Formula  Case  Theory  Remark  Result
amorphous HfO2 with no terminating surface groups  MoO2Cl2 adsorbed on a full inhibitor layer of (dimethylamino)trimethylsilane (bound by SiMe3(NMe2) → SiC3H9* + C2H6N*; 0.8 per nm²), 1.19 nm² periodic slab model  transition-state theory on HSE06-D3(BJ)//r2SCAN+rVV10  not checked against measurements; one patch of a glass that a learned potential made; with estimated vibrations  Arrhenius activation energy of molecular desorption (400 °C) 1.63 eV; log10 of the rate constant of molecular desorption in s⁻¹ (250 °C) 1.3; log10 of the rate constant of molecular desorption in s⁻¹ (400 °C) 4.8; log10 of the rate constant of molecular desorption in s⁻¹ (550 °C) 7.0
clean (110) facet of W  tetrakis(dimethylamido)molybdenum adsorbed on a full inhibitor layer of aniline (bound by aniline → C6H6N* + ½ H2; 2.0 per nm²), less one molecule per cell,, 1.48 nm² periodic slab model  transition-state theory on rev-vdW-DF2//r2SCAN+rVV10  not checked against measurements; with estimated vibrations  Arrhenius activation energy of molecular desorption (250 °C) 2.42 eV; log10 of the rate constant of molecular desorption in s⁻¹ (150 °C) -5.7; log10 of the rate constant of molecular desorption in s⁻¹ (250 °C) -0.2; log10 of the rate constant of molecular desorption in s⁻¹ (350 °C) 3.6
amorphous SiO2 surface bearing 4.1 OH groups per nm²  RuO4 adsorbed on a full inhibitor layer of CF3COOH (bound by CF3COOH + OH* → C2O2F3* + H2O; 3.4 per nm²), less one molecule per cell,, 1.45 nm² periodic slab model  transition-state theory on HSE06-D3(BJ)//r2SCAN+rVV10  not checked against measurements; one patch of a glass that a learned potential made; the slab has a lower form; with estimated vibrations  Arrhenius activation energy of molecular desorption (250 °C) 0.39 eV; log10 of the rate constant of molecular desorption in s⁻¹ (150 °C) 10.7; log10 of the rate constant of molecular desorption in s⁻¹ (250 °C) 11.6; log10 of the rate constant of molecular desorption in s⁻¹ (350 °C) 12.2
amorphous Si3N4 with 4.3 NH2 and 4.3 NH per 100 Å² of surface  methoxo(methyl)bis(methylcyclopentadienyl)hafnium adsorbed, 1.16 nm² periodic slab model  transition-state theory on ωB97M-V//r2SCAN+rVV10  not checked against measurements; one patch of a glass that a learned potential made; the slab has a lower form  Arrhenius activation energy of molecular desorption (250 °C) 1.06 eV; log10 of the rate constant of molecular desorption in s⁻¹ (150 °C) 7.0; log10 of the rate constant of molecular desorption in s⁻¹ (250 °C) 9.5; log10 of the rate constant of molecular desorption in s⁻¹ (350 °C) 11.1; log10 of the rate constant of molecular desorption in s⁻¹ (450 °C) 12.2
bare Ru(0001)  diethyl disulfide adsorbed, 1.01 nm² cell  transition-state theory on r2SCAN+rVV10  -  Arrhenius activation energy of molecular desorption (250 °C) 0.84 eV; log10 of the prefactor of molecular desorption in s⁻¹ (250 °C) 16.7; log10 of the rate constant of molecular desorption in s⁻¹ (150 °C) 6.7; log10 of the rate constant of molecular desorption in s⁻¹ (250 °C) 8.6; log10 of the rate constant of molecular desorption in s⁻¹ (350 °C) 9.9; log10 of the rate constant of molecular desorption in s⁻¹ (450 °C) 10.8
Cu(100), with half a layer of Cl in fourfold hollows (c(2×2))  (dimethylamino)trimethylsilane adsorbed, 1.01 nm² periodic slab model  transition-state theory on optB88-vdW//r2SCAN+rVV10  not checked against measurements  Arrhenius activation energy of molecular desorption (250 °C) 0.66 eV; log10 of the rate constant of molecular desorption in s⁻¹ (150 °C) 9.1; log10 of the rate constant of molecular desorption in s⁻¹ (250 °C) 10.6; log10 of the rate constant of molecular desorption in s⁻¹ (350 °C) 11.6; log10 of the rate constant of molecular desorption in s⁻¹ (450 °C) 12.3
clean (110) facet of Mo  H2 adsorbed on a full inhibitor layer of methoxytrimethylsilane (bound by SiMe3(OMe) → SiC4H11O* + ½ H2; 2.6 per nm²), 1.54 nm² periodic slab model  transition-state theory on rev-vdW-DF2//r2SCAN+rVV10  r2SCAN+rVV10 missed its lab check on layers' densities and losses; the adsorbed molecule has a nearly broken bond  Arrhenius activation energy of molecular desorption (250 °C) 0.35 eV; log10 of the rate constant of molecular desorption in s⁻¹ (150 °C) 10.4; log10 of the rate constant of molecular desorption in s⁻¹ (250 °C) 11.2; log10 of the rate constant of molecular desorption in s⁻¹ (350 °C) 11.8; log10 of the rate constant of molecular desorption in s⁻¹ (450 °C) 12.1
hydroxylated m-ZrO2(-111) with 4.5 bridging OH/nm²  tricarbonyl(trimethylenemethane)ruthenium adsorbed, 1.33 nm² periodic slab model  transition-state theory on optB88-vdW//r2SCAN+rVV10  not checked against measurements  Arrhenius activation energy of molecular desorption (250 °C) 0.69 eV; log10 of the rate constant of molecular desorption in s⁻¹ (150 °C) 9.1; log10 of the rate constant of molecular desorption in s⁻¹ (250 °C) 10.7; log10 of the rate constant of molecular desorption in s⁻¹ (350 °C) 11.8; log10 of the rate constant of molecular desorption in s⁻¹ (450 °C) 12.5
(111)-oriented TiN terminated by a full monolayer of NH instead of the next plane of nitrogen  aniline adsorbed, 0.93 nm² periodic slab model  transition-state theory on optB88-vdW//r2SCAN+rVV10  not checked against measurements  Arrhenius activation energy of molecular desorption (250 °C) 0.55 eV; log10 of the rate constant of molecular desorption in s⁻¹ (150 °C) 9.8; log10 of the rate constant of molecular desorption in s⁻¹ (250 °C) 11.1; log10 of the rate constant of molecular desorption in s⁻¹ (350 °C) 11.9; log10 of the rate constant of molecular desorption in s⁻¹ (450 °C) 12.5
amorphous Al2O3 surface bearing 7.2 OH groups per nm²  dichlorodimethylsilane adsorbed, 1.11 nm² periodic slab model  transition-state theory on ωB97M-V//r2SCAN+rVV10  not checked against measurements; one patch of a glass that a learned potential made; the slab has a lower form  Arrhenius activation energy of molecular desorption (250 °C) 0.84 eV; log10 of the rate constant of molecular desorption in s⁻¹ (150 °C) 7.7; log10 of the rate constant of molecular desorption in s⁻¹ (250 °C) 9.7; log10 of the rate constant of molecular desorption in s⁻¹ (350 °C) 11.0; log10 of the rate constant of molecular desorption in s⁻¹ (450 °C) 11.9
Si(100)-(2×1):H with one H per dimer atom  HfCl4 adsorbed on a full inhibitor layer of butylphosphonic acid (bound by BuPO3H2 + H* → PC4H10O3* + H2; 5.1 per nm²), 1.18 nm² periodic slab model  transition-state theory on rev-vdW-DF2//r2SCAN+rVV10  not checked against measurements; with estimated vibrations  Arrhenius activation energy of molecular desorption (250 °C) 0.36 eV; log10 of the rate constant of molecular desorption in s⁻¹ (150 °C) 12.1; log10 of the rate constant of molecular desorption in s⁻¹ (250 °C) 13.0
amorphous TiO2 surface bearing 4.1 OH groups per nm²  MoCl5 adsorbed on a full inhibitor layer of (dimethylamino)trimethylsilane (bound by SiMe3(NMe2) + H* → SiC3H9* + C2H7N; 3.4 per nm²), less one molecule per cell,, 1.46 nm² periodic slab model  transition-state theory on r2SCAN+rVV10  not checked against measurements; one patch of a glass that a learned potential made; with estimated vibrations  Arrhenius activation energy of molecular desorption (400 °C) 0.85 eV; log10 of the prefactor of molecular desorption in s⁻¹ (400 °C) 18.6; log10 of the rate constant of molecular desorption in s⁻¹ (250 °C) 10.4; log10 of the rate constant of molecular desorption in s⁻¹ (400 °C) 12.2
clean (111) facet of Pt  butanal adsorbed, 1.07 nm² periodic slab model  transition-state theory on r2SCAN+rVV10  its electronic state is in doubt  Arrhenius activation energy of molecular desorption (250 °C) 0.90 eV; log10 of the prefactor of molecular desorption in s⁻¹ (250 °C) 18.3; log10 of the rate constant of molecular desorption in s⁻¹ (150 °C) 7.5; log10 of the rate constant of molecular desorption in s⁻¹ (250 °C) 9.6; log10 of the rate constant of molecular desorption in s⁻¹ (350 °C) 11.0; log10 of the rate constant of molecular desorption in s⁻¹ (450 °C) 12.0
amorphous WO3, OH coverage 4.1 nm⁻² (native WOx model)  HfCl4 adsorbed on a full inhibitor layer of bis(dimethylamino)dimethylsilane (bound by SiMe2(NMe2)2 + 2 H* → SiC4H13N* + C2H7N; 2.0 per nm²), 1.46 nm² periodic slab model  transition-state theory on HSE06-D3(BJ)//r2SCAN+rVV10  not checked against measurements; one patch of a glass that a learned potential made; other bonds change too; with estimated vibrations  Arrhenius activation energy of molecular desorption (250 °C) 1.40 eV; log10 of the rate constant of molecular desorption in s⁻¹ (150 °C) 1.1; log10 of the rate constant of molecular desorption in s⁻¹ (250 °C) 4.3; log10 of the rate constant of molecular desorption in s⁻¹ (350 °C) 6.5